DFT results

[PET-OMat-S (machine-learned potential)] tetragonal Ir3 Sc2 Y1 [P4/mmm, tetragonal]: bulk modulus K = 148 GPa
[SevenNet-l3i5 (machine-learned potential)] trigonal Ni1 O6 Ru1 Sr1 [P312, trigonal]: bulk modulus K = 97 GPa
[DFT (PBEsol)] trigonal ordered Ga0.25Al0.75As0.5Sb0.5 [P3m1, trigonal]: bulk modulus K = 59 GPa
[DFT (r2SCAN)] rhombohedral La1 O3 Sc1 [R3c, rhombohedral]: bulk modulus K = 135 GPa
[SevenNet-0 (machine-learned potential)] tetragonal Ga1 Mg2 Pt1 Sr1 [I4mm, tetragonal]: bulk modulus K = 40 GPa
[DFT (PBEsol)] monoclinic ordered ZnTe0.25S0.25Se0.5 [Pm, monoclinic]: bulk modulus K = 62 GPa
[DFT (PBEsol)] ZnGa2SnN4 [Pmm2]: bulk modulus K = 161 GPa
[MACE-MPA-0 (machine-learned potential)] AgAlSiTe2Se2 [C2]: bulk modulus K = 32 GPa
[SevenNet-l3i5 (machine-learned potential)] PdNi4 [I4/m]: bulk modulus K = 190 GPa
[DFT (PBEsol)] tetragonal Ag1 Ta1 Zr1 [P4/nmm, tetragonal]: bulk modulus K = 144 GPa
[MEAM (force field)] AgCu9 [P4/mmm]: bulk modulus K = 141 GPa
[PET-MAD-S 1.6+D3(BJ) (machine-learned potential)] monoclinic Ga1 La1 Se1 Te1 [Pm, monoclinic]: bulk modulus K = 53 GPa
[PET-MAD-S 1.6 (machine-learned potential)] monoclinic Bi3 P1 Pd8 [Cm, monoclinic] (remark: doubtful: it relaxed to a cell whose proportions differ from the given one's by over 8%): bulk modulus K = 118 GPa
[hybrid DFT (HSE06)] tetragonal Fe1 Nb2 Pt1 Sn2 [I-42d, tetragonal]: bulk modulus K = 180 GPa
[MACE-MPA-0 (machine-learned potential)] tetragonal Mo1 Ta8 V3 [I4mm, tetragonal]: bulk modulus K = 203 GPa
[DFT (PBEsol)] tetragonal Rh8 W1 [I4/mmm, tetragonal]: bulk modulus K = 300 GPa
[PET-OMat-S (machine-learned potential)] hexagonal Cr6 P4 Ti1 [P-6m2, hexagonal]: bulk modulus K = 185 GPa
[DFT (PBEsol)] hexagonal Ge1 La2 Rh3 [P63/mmc, hexagonal]: bulk modulus K = 139 GPa
[MACE-MPA-0+D3(BJ) (machine-learned potential)] RbTl2Tb3S6 [C2/m]: bulk modulus K = 45 GPa
[MACE-MPA-0 (machine-learned potential)] tetragonal Au2 Ni1 [I4/mmm, tetragonal]: bulk modulus K = 142 GPa
[DFT (PBEsol)] rhombohedral Cu1 Ga1 Sn1 [R-3m, rhombohedral]: bulk modulus K = 80 GPa
[PET-MAD-S 1.6 (machine-learned potential)] tetragonal Ge1 Sc5 Te4 [I4/m, tetragonal]: bulk modulus K = 63 GPa
[SevenNet-l3i5 (machine-learned potential)] RhCo2Ni [I4/mmm]: bulk modulus K = 243 GPa
[hybrid DFT (HSE06)] tetragonal ordered TaPtAl0.5In0.5 [P-4m2, tetragonal]: bulk modulus K = 186 GPa